diffusion Monte Carlo on cohesion (with LDA's fixed nodes) predicts that monoclinic O2Zr (P2_1/c, no. 14) has a diffusion Monte Carlo cohesive energy of 7.71 eV atom⁻¹. In the lab, it shows a cohesive energy of 7.59 eV per atom (atomization enthalpy at 298 K, from measured heats, thermochemical cycle). diffusion Monte Carlo on cohesion (with LDA's fixed nodes) gives TeSeO4 (P21) a diffusion Monte Carlo cohesive energy of 3.39 eV atom⁻¹. diffusion Monte Carlo on cohesion (with LDA's fixed nodes) predicts that magnesium zirconium nitride (MgZrN2) (R-3m, no. 166) has a diffusion Monte Carlo cohesive energy of 5.89 eV atom⁻¹. diffusion Monte Carlo on cohesion (with LDA's fixed nodes) predicts that I2O18Te3Zr (P-3, no. 147) has a diffusion Monte Carlo cohesive energy of 3.40 eV atom⁻¹. diffusion Monte Carlo on cohesion (with LDA's fixed nodes) predicts that NNaO2Sc2 (P-3m1, no. 164) has a diffusion Monte Carlo cohesive energy of 6.04 eV atom⁻¹. diffusion Monte Carlo on cohesion (with LDA's fixed nodes) gives cubic BaZrO3 (Pm-3m) a diffusion Monte Carlo cohesive energy of 6.85 eV atom⁻¹. diffusion Monte Carlo on cohesion (with LDA's fixed nodes) gives cubic Cs2I6Zr a diffusion Monte Carlo cohesive energy of 3.26 eV atom⁻¹. diffusion Monte Carlo on cohesion (with LDA's fixed nodes) predicts that Be2PH (R-3m) has a diffusion Monte Carlo cohesive energy of 3.23 eV atom⁻¹. diffusion Monte Carlo on cohesion (with LDA's fixed nodes) predicts that barium selenide (BaSe2) (C2/c, no. 15) has a diffusion Monte Carlo cohesive energy of 4.01 eV atom⁻¹. diffusion Monte Carlo on cohesion (with LDA's fixed nodes) gives zircon (O4SiZr) a diffusion Monte Carlo cohesive energy of 7.15 eV atom⁻¹. diffusion Monte Carlo on cohesion (with LDA's fixed nodes) predicts that FOSb (P2_1/m, no. 11) has a diffusion Monte Carlo cohesive energy of 3.92 eV atom⁻¹. diffusion Monte Carlo on cohesion (with LDA's fixed nodes) predicts that ClF2Rb (P4/mmm, no. 123) has a diffusion Monte Carlo cohesive energy of 2.66 eV atom⁻¹. diffusion Monte Carlo on cohesion (with LDA's fixed nodes) gives zincblende BeS (F-43m, no. 216) a diffusion Monte Carlo cohesive energy of 4.41 eV atom⁻¹. Experimentally, BeS (F-43m) has a cohesive energy of 4.27 eV per atom (heats of formation). diffusion Monte Carlo on cohesion (with LDA's fixed nodes) gives Y4SbO4Br (Cmmm) a diffusion Monte Carlo cohesive energy of 6.50 eV atom⁻¹. diffusion Monte Carlo on cohesion (with LDA's fixed nodes) predicts that AsB6 (R-3m, no. 166) has a diffusion Monte Carlo cohesive energy of 5.81 eV atom⁻¹. diffusion Monte Carlo on cohesion (with LDA's fixed nodes) gives ClF2 (P-1, no. 2) a diffusion Monte Carlo cohesive energy of 1.37 eV atom⁻¹.